Computed values

compound & symmetry & case & functional & remark & result \\
\hline
C & Fd-3m & Be on C's site next to N on C's site, charge +1, spin 1, about C3v symmetry, nucleus: C with 4 C at 1.49 to 1.55 Å, 1.49 Å from the atom with the most spin, mean of 3 alike & HSE & - & ¹³C Fermi contact term a -5.25 MHz; axial component b of the carbon-13 hyperfine tensor (A∥ = a + 2b) 1.08 MHz; atomic spin population (Voronoi partitioning) 0.006 electrons; s-orbital spin population in the atom's PAW sphere -0.001 electrons; p-projected spin magnetization within the atom's PAW sphere 0.002 electrons \\
amorphous indium gallium oxide with an atomic In:Ga ratio of 1:2 & - & O atom (bonded to 3 Ga; 3.91 Å from the defect) at an O vacancy with one H 2.3 Å away (charge -1; as H on metal; the missing O was bonded to 1 In and 3 Ga; the metals nearest to the vacant site are Ga at 1.6 Å, Ga at 1.7 Å, Ga at 2.3 Å, In at 2.7 Å and Ga at 3.3 Å) & LAK on r2SCAN geometries & such values missed their lab check; a learned potential made the glass; metals trap two of the electrons, and in HSE06 such forms are almost never as stable as charge +1 & ¹⁷O C_Q 5.22 MHz \\
Al₂O₃/As-terminated In₀.₅Ga₀.₅As(001) & - & regular As-As bond with added 2 H (charge +2; 1.1 Å into the In0.5Ga0.5As from the interface; nearest its centre are H at 1.2 Å, As at 1.9 Å and H at 1.9 Å) in a stack & PBEsol on HSE06 geometries & atoms' shifts narrowly missed their lab check; one small model of the interface; the alloy is an ordered stand-in; atoms move off their sites & initial-state Al 2p binding energy shift due to the defect, for a single atom 5.3 Å from the defect centre 0.51 eV; initial-state O 1s binding energy shift due to the defect, for a single atom 5.6 Å from the defect centre 0.43 eV \\
Si2N2O & Cmc21 & sinoite structure, axes c < b < a, in tension along [010], other stresses relaxed & RPBE & the same calculation in r2SCAN missed its lab check & theoretical tensile strength, taken at the first true-stress peak 45.9 GPa \\
substitutional hafnium on an ruthenium site in a-Ru₇₂B₂₈ & - & averaged over the different sites & RPBE on r2SCAN geometries & not checked against measurements; a learned potential made the glass; only 1 site gave a value; sites were chosen for an easy hop of the host's atom & activation barrier for a jump into an adjacent vacant Ru site 0.41 eV \\
interstitial H in the near-interface region of the Al₂O₃/In-terminated InP(001) system & - & 1.5 Å into the InP from interface 2, the lower cation-terminated (001) face of InP against Al2O3, bonded to 1 P at charge +1, bonded to 2 In at charge -1 & TASK & one site in one model; the same calculation in HSE06 missed its lab check & Fermi level position above the InP VBM where the stable charge state changes between +1 and -1 1.41 eV \\
α-Al₂O₃ & - & calcium-on-aluminum substitution adjacent to a hafnium-on-aluminum substitution, charge -2, atom: O with 2 Al at 1.82 Å, 1 Ca at 2.08 Å and 1 Hf at 2.09 Å, 2.1 Å from the defect & r2SCAN ΔSCF & such values missed their lab check & O 1s core-level shift relative to the perfect crystal -2.02 eV; O 1s BE shift due to initial-state effects, relative to the perfect lattice -1.89 eV; screening contribution to the O 1s binding-energy shift with respect to the pristine crystal -0.13 eV \\
otherwise H-saturated Ge(110) surface & - & band of the Ge-H stretch of GeH bonded to three Ge (2 modes per cell) at the reacting site after the step B2H6(g) → BH3* + BH3(g) (at two bonded surface atoms (bare Ge and bare Ge)), 1.4 nm² surface cell & r2SCAN+rVV10 & the product may have lower forms & harmonic wave number of the lowest-energy mode in the band 2045 cm^-1; position of the band's highest-lying mode in the harmonic approximation 2069 cm^-1 \\
beta-Ga₂O₃ & C2/m & carbon-on-oxygen substitution adjacent to a titanium-on-gallium substitution, charge +1, on the O site with 3 Ga at 1.84 to 1.94 Å and the Ga site with 6 O at 1.94 to 2.07 Å, atom: C with 1 O at 1.56 Å, 2 Ga at 1.96 to 1.97 Å and 1 Ti at 2.04 Å, part of the defect & r²SCAN & - & ground-state partial charge on carbon from Bader analysis -0.74 e \\
Si & Fd3̄m & interstitial palladium atom at a 90° Shockley partial dislocation, Burgers vector 1/6⟨112⟩, line along ⟨110⟩, glide plane (111), core structure: glide set, with the double-period reconstruction, one defect per 15.4 Å of line & HSE06 on r2SCAN geometries & the same calculation in r2SCAN missed its lab check & dislocation binding energy of the defect with charge 0, positive if attractive 0.82 eV \\
(2×2) phase of fcc-site O on Ir(111) at 1/4 ML coverage & - & Cl atom (bonded to Ir of the surface) of reacted NbCl5 (split into Cl4Nb (on Ir and O) and Cl (on Ir)), adsorption density 0.98 nm⁻² & RPBE ΔSCF on r2SCAN+rVV10 geometries & not checked against measurements; other products may be lower & ΔE_B(Cl 2p3/2) + Φ(adsorbate-free surface), relative to the average over 5 Cl bonded to Nb in gaseous NbCl₅ -3.35 eV \\
CH₃CH(CH₃)NH₂* → CH₃CH(CH₃)NH* + H* on Co/Si-terminated CoSi₂(110) & - & - & rev-vdW-DF2 & this method missed its lab check & barrier height from the adsorbed reactant to the transition state 0.85 eV; E_a,app (from the gas-phase reactant) -0.44 eV \\
AlH2(iPr-amd) adsorbed on Al/Ni-terminated NiAl(110) & - & iPr-amd: N,N'-diisopropylacetamidinate & detailed balance with unit sticking on rev-vdW-DF2 & this method missed its lab check on binding energies & lg(k_des/s⁻¹) at T = 300 °C -1.6; lg(k_des/s⁻¹) at T = 400 °C 1.3 \\
amorphous indium zinc oxide with an atomic In:Zn ratio of 1:1 & - & O atom (bonded to 1 In and 3 Zn; 2.88 Å from the defect) at an O vacancy holding two H (charge 0; as two H on metals; the missing O was bonded to 3 In; nearest metals In at 1.9 Å, In at 2.3 Å, In at 2.4 Å, Zn at 3.2 Å and Zn at 3.3 Å) & r²SCAN & such values missed their lab check; a learned potential made the glass; includes a lasting rearrangement of the glass & ¹⁷O C_Q 1.29 MHz; quadrupolar asymmetry parameter η_Q 0.49 \\
third saddle point along the reaction coordinate for Si–O cleavage by HF₂⁻ in water (SiO₂ modeled as a SiF₃-OSiH₃ cluster) & - & 4 further explicit waters, etchant at 1 mol/L, associative path; at this point: Si-O breaks & ωB97M-V/SMD//B3LYP-D4 & - & Si-O Wiberg bond order (bond to the leaving group) 0.04; intrinsic atomic orbital (IAO) charge on the Si center 2.08 e; IAO charge q(O) of the leaving atom -0.90 e \\
α-cristobalite SiO₂(101) slab with 4.9 single Si–OH groups per square nanometer of surface & - & reaction Ga-O-H* + SiH(NMe2)3 → Ga-O-SiH(NMe2)2* + HNMe2 (next cycle's ligand exchange; following O-H* + GaMe3 → O-GaMe2* + CH4 and then O-GaMe2* + H2O → O-GaMe(OH)* + CH4 and then O-GaMe(OH)* + H2O → O-Ga(OH)2* + CH4; the grafted Ga is bonded to one O and one OH of the surface), cell area 1.63 nm² & rev-vdW-DF2//r2SCAN+rVV10 & r2SCAN+rVV10 missed its lab check on barriers; a barrierless path may exist; a higher saddle may lie on the way; a lower path may exist; the starting surface has a lower form & reaction barrier with respect to the adsorbed initial state 0.79 eV; TS energy relative to isolated reactants -0.42 eV \\
the aqueous cleavage of the Zr-O bond of Zr(OH)3-OZr(OH)3 (a cluster model of ZrO2) by H3PO4 & - & 2 further explicit waters, etchant at 1 mol/L, a path on which the metal first binds the new group & LC-ωPBE-D3(BJ)/SMD//B3LYP-D4 & this method missed its lab check; another path, with a much lower barrier, may be taken instead; the metal has fewer neighbors than in many solids, so may react far more easily than its film; the metal may hold too few waters; ωB97M-V's barriers on metals are below measured ones; forms with a further bridge, which can be much lower, were left out & free energy of activation ΔG_act (25 °C, max. rise from reactants or any prior minimum) 48.4 kJ/mol; log10 of the reaction rate per bond in 1/s from the Eyring equation at 25 °C with 1 M etchant 4.3 \\
gas-phase reaction RhCl(CO)₂ + CH₃CH₂OH → Rh(CH₃CH₂O)(CO)₂ + HCl & - & - & CCSD(T)//ωB97X-D3(BJ) & the same calculation in ωB97M-V missed its lab check on transition metals' reaction enthalpies & 298 K reaction enthalpy 42.3 kJ/mol \\
amorphous oxide with a metal composition of In:Ga:Zn = 1:4:1 & - & O atom (bonded to 1 In, 1 Ga and 2 Zn; 3.13 Å from the defect) at an O vacancy (charge +2; the missing O was bonded to 1 In, 1 Ga and 1 Zn; nearest metals Ga at 2.0 Å, Zn at 2.3 Å, In at 2.8 Å, Ga at 3.1 Å and Zn at 3.1 Å) & LAK on r2SCAN geometries & such values missed their lab check; a learned potential made the glass; includes a lasting rearrangement of the glass & ¹⁷O C_Q 0.70 MHz \\
gaseous ZnCl(NSi2H6) & - & name: chloro(disilylamido)zinc & binary-encounter-Bethe (BEB) theory on G0W0 levels//ωB97X-D3(BJ) & not checked against measurements & peak position of the electron-impact ionization cross section 72 eV \\
Pt & Fm3̄m & interstitial phosphorus diffusion & PBEsol + harmonic transition-state theory on rescaled r2SCAN geometries and vibrations & not checked against measurements; run without spin, though r2SCAN would give the crystal moments; the small cell strains the saddle, raising its energy; most of the impurity would be trapped at vacancies, so a measured diffusivity would be lower & log10 of the diffusion coefficient in m²/s at 100 °C -21.7; log10 of the diffusion coefficient in m²/s at 400 °C -14.8; log10 of the diffusion coefficient in m²/s at 800 °C -11.6; Arrhenius activation energy E_a of diffusion at 400 °C 1.15 eV; log10 of the diffusion pre-exponential factor D_0 (m²/s) at 400 °C -6.2 \\
amorphous In-Ga-Zn oxide (In:Ga:Zn = 2:3:1) & - & O atom (bonded to 2 In and 1 Ga; 3.00 Å from the defect) at an O vacancy holding one H (charge +1; as H on metal; the missing O was bonded to 3 In; nearest metals In at 2.0 Å, In at 2.1 Å, In at 2.4 Å, Ga at 3.1 Å and Zn at 3.3 Å) & HSE06 on r2SCAN geometries & such values missed their lab check; a learned potential made the glass & ¹⁷O C_Q 6.62 MHz \\
NH₂/NH-terminated β-Si₃N₄(101̄0) (4.5 NH₂/nm², 4.5 NH/nm²) & - & etch step (*N)SiF3 + HF(g) → *NH + SiF4(g) (HF breaking the last Si-N back bond, with a neighbouring group of the surface as the proton's relay; once the site has reacted with 2 HF; the site also has a dative bond to *NH2), cell area 1.32 nm² & HSE06-D3(BJ)//r2SCAN+rVV10 with a CCSD(T) cluster correction & r2SCAN+rVV10 missed its lab check on barriers & activation energy E_a with respect to the adsorbed reactant state 1.58 eV; TS energy relative to isolated reactants 0.83 eV; reverse barrier height measured from the adsorbed product state 1.68 eV; overall reaction barrier, taken as the greatest climb from any state to a later one on the energy profile including desorption 1.58 eV \\
inward diffusion of Si at the Rh(111) surface & - & 1.8 Si atoms/nm², from its most stable site on the surface to that 2.15 to 4.3 Å deep & r2SCAN+rVV10 on rescaled rev-vdW-DF2 geometries & not checked against measurements; the slab may have a lower magnetic state; the saddle leads to a state with a displaced host atom & energy barrier for the entire pathway, neglecting zero-point vibrational energy 3.21 eV \\
Nb at the Σ3 (111)[1-10] symmetric tilt grain boundary in fcc Cu & - & one solute atom per 0.66 nm² & r²SCAN & this method missed its lab check & lowest segregation energy, referenced to a substitutional site in bulk Cu (negative values favour segregation) -0.02 eV \\
pristine GaAs (110) facet & - & N atom (bonded to 2 C and Hf, and to Ga of the surface; one of 2 alike) of intact adsorbed Hf(NMe2)4, adsorption density 0.74 nm⁻² & HSE06 ΔSCF on r2SCAN+rVV10 geometries & not checked against measurements & shift of the nitrogen 1s binding energy from that of nitrogen bonded to 2 C and one Hf in tetrakis(dimethylamino)hafnium vapour 0.78 eV \\
Ta₄N₅ & I4/m & interstitial calcium diffusion & RPBE on r2SCAN geometries & not checked against measurements & activation energy for migration in three dimensions 4.87 eV; solution energy at the highest saddle point, relative to bulk Ca 5.60 eV \\
cubic Y₂O₃ & - & germanium-on-yttrium substitution adjacent to hydrogen in an interstitial position, charge +2, C1 symmetry, local vibrational mode: the 3rd highest of 3 found about its light atoms, a bend or wag of H across its bond to O & HSE06 at r2SCAN's lattice & - & harm. freq. 931 cm^-1 \\
hydroxylated monoclinic ZrO₂ (001) surface with 7.5 bridging OH/nm², after uptake of 1.9 HF/nm² & - & 1.07 nm² supercell & r2SCAN+rVV10 & - & initial mean Bader charge of surface Zr later bonded to 1 added F 2.65 e; post-modification mean Bader charge of surface Zr bound to 1 added F 2.74 e; d_bb(Zr–O), mean over intact back bonds, before modification, surface Zr bonded to 1 added F 2.110 Å; post-modification average Zr–O back-bond distance (unbroken bonds) at surface Zr sites with 1 added F 2.166 Å \\
gaseous TiClBr & - & name: bromochlorotitanium & G0W0@ωB97X-D3(BJ)//ωB97X-D3(BJ) & not checked against measurements & IE of occupied level 7, numbered from the top with degenerate levels merged 13.3 eV; IE of occupied level 8, numbered from the top with degenerate levels merged 23.4 eV; IE of occupied level 9, numbered from the top with degenerate levels merged 24.3 eV \\
reaction SiF₃N(CH₃)₂* → SiF₂N(CH₃)₂* + F* on Si-terminated ZrSi₂(021) (axes c < a < b) & - & - & harmonic transition-state theory on rev-vdW-DF2 & this method missed its lab check on barriers & log10 k_f(200 °C) in s⁻¹ 8.0; log10 k_f(300 °C) in s⁻¹ 8.7; log10 k_f(400 °C) in s⁻¹ 9.3; log10(k_rev/s⁻¹) at 300 °C, per site at unit coverages 2.7; log10 of the reactive sticking probability at 300 °C -3.9 \\
ordered Mg₀.₇₅Cd₀.₂₅Te & P4̄3m & silicon-on-tellurium substitution, atomically ordered alloy & r2SCAN+rVV10 & the spin is unsure & number of unpaired electrons in the +4 charge state 0.0; number of unpaired electrons in the +2 charge state 0.0; number of unpaired electrons in the 0 charge state 2; number of unpaired electrons in the -1 charge state 1; number of unpaired electrons in the -2 charge state 0.0; local magnetic moment on the Si atom in charge state 0, within its PAW sphere 0.41 Bohr magnetons \\